DFT results

When rhombohedral Ca2CuSi (R3m, #160) is calculated with r2SCAN+rVV10, the mean net atomic charge of Ca from Bader analysis is 0.98 e, the mean net atomic charge of Cu from Bader analysis is -0.79 e and the mean net atomic charge of Si from Bader analysis is -1.17 e.
When triclinic TlCu2SnF8 (P-1, #2) is calculated with r2SCAN+U, the mean net atomic charge of Tl from Bader analysis is 0.89 e, the mean net atomic charge of Cu from Bader analysis is 1.13 e, the mean net atomic charge of Sn from Bader analysis is 2.83 e and the mean net atomic charge of F from Bader analysis is -0.75 e.
We ran r²SCAN on PbPdIO6 (C2) and found that its mean net atomic charge of Pb from Bader analysis is 1.59 e, its mean net atomic charge of Pd from Bader analysis is 1.32 e, its mean net atomic charge of I from Bader analysis is 3.52 e and its mean net atomic charge of O from Bader analysis is -1.07 e.
We ran r²SCAN on monoclinic Ca4IrPd (C2/c, #15) and found that its mean net atomic charge of Ca from Bader analysis is 1.20 e, its mean net atomic charge of Ir from Bader analysis is -2.35 e and its mean net atomic charge of Pd from Bader analysis is -2.45 e.
When orthorhombic HgC4N2H4Cl2 (Imma, #74) is calculated with r2SCAN+rVV10, the mean net atomic charge of Hg from Bader analysis is 0.97 e, the mean net atomic charge of C from Bader analysis is 0.28 e, the mean net atomic charge of N from Bader analysis is -0.72 e, the mean net atomic charge of H from Bader analysis is 0.14 e and the mean net atomic charge of Cl from Bader analysis is -0.60 e.
We ran r2SCAN+U on rhombohedral K4NaCe3O8 (R-3m, #166) and found that its mean net atomic charge of K from Bader analysis is 0.81 e, its mean net atomic charge of Na from Bader analysis is 0.87 e, its mean net atomic charge of Ce from Bader analysis is 2.23 e and its mean net atomic charge of O from Bader analysis is -1.35 e.
We ran r2SCAN+rVV10 on monoclinic Ba2CaYSe4 (P2/m, #10) and found that its mean net atomic charge of Ba from Bader analysis is 1.31 e, its mean net atomic charge of Ca from Bader analysis is 1.48 e, its mean net atomic charge of Y from Bader analysis is 1.88 e and its mean net atomic charge of Se from Bader analysis is -1.49 e.
When ZnMnS2 (P3m1) is calculated with r²SCAN, the mean net atomic charge of Zn from Bader analysis is 0.97 e, the mean net atomic charge of Mn from Bader analysis is 1.22 e and the mean net atomic charge of S from Bader analysis is -1.10 e.
When orthorhombic Cs8Bi2S (Immm, #71) is calculated with r2SCAN+rVV10, the mean net atomic charge of Cs from Bader analysis is 0.65 e, the mean net atomic charge of Bi from Bader analysis is -1.83 e and the mean net atomic charge of S from Bader analysis is -1.51 e.
When cubic Pd3TiSe4 (P-43m, #215) is calculated with r2SCAN+rVV10, the mean net atomic charge of Pd from Bader analysis is 0.02 e, the mean net atomic charge of Ti from Bader analysis is 1.56 e and the mean net atomic charge of Se from Bader analysis is -0.41 e.
When rhombohedral NaTlBr2 (R-3m, #166) is calculated with r2SCAN+rVV10, the mean net atomic charge of Na from Bader analysis is 0.88 e, the mean net atomic charge of Tl from Bader analysis is 0.66 e and the mean net atomic charge of Br from Bader analysis is -0.77 e.
We ran r2SCAN+rVV10 on RbSrBr3 (R-3) and found that its mean net atomic charge of Rb from Bader analysis is 0.85 e, its mean net atomic charge of Sr from Bader analysis is 1.59 e and its mean net atomic charge of Br from Bader analysis is -0.82 e.